First-principles data

| formula | symmetry | case | functional | remark | result |
|---|---|---|---|---|---|
| W2RuCo5 | Amm2 | - | DFT (r2SCAN) | - | longest distance from W to its first shell of neighbours 2.645 Å |
| tetragonal ordered Sr0.5Ca0.5CuF4 | I422 | - | DFT-PBEsol | - | volume 13 Å³ per atom |
| cubic HfRuRhIn | F-43m | - | r2SCAN-L | doubtful | density of states within about 0.4 eV of the Fermi level 0.200 states/eV per atom |
| V5MnFe4 | P4/mmm | - | rVV10 | without LO-TO splitting | top optical phonon 316 cm⁻¹ |
| cubic Sr2VPtO6 | Fm-3m | - | WC | doubtful | density of states within about 0.2 eV of the Fermi level 0.516 states/eV per atom |
| orthorhombic Cu5Co6Ga | Cmmm | - | hybrid DFT (HSE06) | doubtful: it relaxed to a cell whose proportions differ from the given one's by over 8% | net moment 1.0 μB per atom |
| orthorhombic Y4AsSb2Se | Imma | Imma order with 62% unlike pairs | DFT (r2SCAN) | - | energy of formation -1.7 eV per atom |
| AgSn2Sb3 | Cm | - | DFT-PBEsol | - | density of states within about 0.4 eV of the Fermi level 0.281 states/eV per atom |
| cubic Mo4CoGaS8 | F-43m | - | DFT (r2SCAN) | - | net moment 0.1 μB per atom |
| trigonal Ac2SiCl2 | P-3m1 | - | LDA (VWN) | - | mean electron mass 0.28 electron masses |
| orthorhombic SrMgSn2Se4 | Cmmm | - | DFT (LDA) | - | volume 25 Å³ per atom |
| cubic Fe2MnPt | Fm-3m | - | MS-PBEl | - | volume 13 Å³ per atom |
| trigonal ordered Ga0.625Al0.375Se0.625S0.375 | P3m1 | - | r2SCAN+D3(BJ) | - | volume 23 Å³ per atom |
| chrysene (C18H12) | - | at 1.5 GPa | rVV10 | - | hole mass (harmonic mean over directions) 1.628 m_e |
| orthorhombic Zr2HgAl | Amm2 | - | DFT (r2SCAN) | - | volume 21 Å³ per atom |
| SrCd2Bi2 | P-3m1 | - | DFT (r2SCAN) | - | volume 33 Å³ per atom |
| orthorhombic Sr2LiAuIn4 | Amm2 | - | r2SCAN+SOC | doubtful: it includes the strain energy of another functional's geometry | energy of formation -0.5 eV per atom |
| tetragonal PbGeAs2 | P-4m2 | - | PET-OMat-S (machine-learned potential) | without LO-TO splitting | top optical phonon 227 cm⁻¹ |
| Ti5Mo4Al | P4/mmm | - | r2SCAN+rVV10 | - | energy of formation -0.1 eV per atom |
| rhombohedral CrGaB2O6 | R-3 | spins 120° spiral | AM05 | - | net moment 0.0 μB per atom |
| orthorhombic ordered Mo0.25W0.75 | Cmcm | - | HLE17 | - | calculated band gap 0.0 eV |
| orthorhombic CrB | - | +3% shear strain between [001] and [100] | rev-vdW-DF2 | - | density of states within about 0.2 eV of the Fermi level 0.675 states/eV per atom; mean Fermi velocity 3.334 10⁵ m/s |
| orthorhombic NiPd3Au3Al | C222 | - | EAM (force field) | doubtful: it relaxed to a cell whose proportions differ from the given one's by over 8% | shear modulus (Hill average) 39.60 GPa; Young's modulus (Hill average) 109.6 GPa; highest zone-centre vibration of the computed cell 270.8 cm⁻¹; energy relative to the C2/c order -2.059 meV/atom; Poisson's ratio (Hill average) 0.384; longitudinal speed of sound in a polycrystal 3.961 km/s |
| monoclinic C22H12S2 | P21 | - | SCC-DFTB+LJ (tight binding) | - | mean electron mass 7.42 electron masses |